First-principles data

ZrAl$_3$ in Pm-3m, No. 221, atomic site-swapping disorder, long-range order parameter S = 0.00, with 1 fully ordered and 0 fully disordered by r2SCAN on PBEsol geometries (remark: the lattice partly rebuilt itself on relaxing; a cell changed shape, which a film might not allow) -> density of states at the Fermi level 0.44 states/(eV atom), energy above the perfect crystal 0.261 eV/atom